At the r2SCAN on r2SCAN+rVV10 geometries level, a C atom (in C3H9Si; bonded to 3 H and Si; one of 3 alike) of the adsorbed product of the step O-H* + SiMe3Cl → O-SiMe3* + HCl on amorphous SiO2 with 4.1 OH groups/nm² (θ = 0.69 nm⁻²) (remark: one small patch, and a learned potential made the glass; the surface is metastable, as it has a lower form; the product may have lower forms) shows a Bader charge on C in the ground state of -0.62 e, a final-state partial charge on C from Bader analysis, including the charge of the core hole of -1.37 e, a change in adsorbate Bader electron population from the ground state to the core-hole state (overestimates electron transfer) of 0.07 and an initial-state C 1s CLS range over like atoms (max − min) of 0.39 eV.
At the r2SCAN on r2SCAN+rVV10 geometries level, a C atom (in C6H14NSi; bonded to 3 H and C; one of 4 alike) of reacted SiH3(NiPr2) (split into C6H14NSi (on O and Ru) and 3 × H (on Ru)) on (2×2)-O_hcp/Ru(0001) at θ_O = 0.25 (θ = 0.99 nm⁻²) (remark: other products may be lower) shows a Bader charge on C in the ground state of 0.03 e and an initial-state C 1s CLS range over like atoms (max − min) of 0.21 eV.